Calculated properties

Within harmonic transition-state theory on optB88-vdW//rev-vdW-DF2, the reaction Ru(C2H5)Cp(CO)2* + H* → Ru(C2H5)(CO)2* + CpH* on Ru(0001) (remark: the same calculation in rev-vdW-DF2 missed its lab check on barriers; only an estimate, as no saddle converged) is found to have a log10 of the forward rate constant in s⁻¹ at 200 °C, per site at unit coverages of 4.1, a log10 of the forward rate constant in s⁻¹ at 300 °C, per site at unit coverages of 5.9, a log10 of the forward rate constant in s⁻¹ at 400 °C, per site at unit coverages of 7.2 and a base-10 logarithm of the per-site reverse rate constant in s⁻¹ at 300 °C and unit coverages of -0.4.
the gas-phase dissociative ionization e⁻ + MoOS → MoS⁺ + O + 2 e⁻ was studied in ωB97M-V//ωB97X-D3(BJ) (remark: not checked against measurements), where its thermodynamic threshold energy at 0 K equals 13.51 eV.
A Zn-vacancy complex (Zn_W–V_W) in tungsten (space group Im3̄m) (in the most stable geometry along its diffusion pathway) was studied in DFT-r2SCAN (remark: the same calculation in PBEsol missed its lab check), where its Ω_rel equals -7.1 Å³.
Within r²SCAN+rVV10, zirconium-doped tetragonal HfO₂ (P42/nmc) at 50% cation substitution, dopants stacked in consecutive adjacent cation planes normal to the polar structure's c axis (relaxed lattice, Hf₁₆Zr₁₆O₆₄ simulation cell) is found to have an average AIM (Bader) charge of Zr of 2.70 e, an average AIM (Bader) charge of Hf of 2.74 e and an average AIM (Bader) charge of O of -1.36 e.